[HSEsol] tetragonal Y8Si5C in I-4, (001) in-plane biaxial strain of +2.4%, no out-of-plane cell relaxation: density of states within about 0.4 eV of the Fermi level = 0.273 states/eV per atom, energy relative to the unstrained cell = 15.70 meV/atom, mean in-plane stress, positive in tension = 4.328 GPa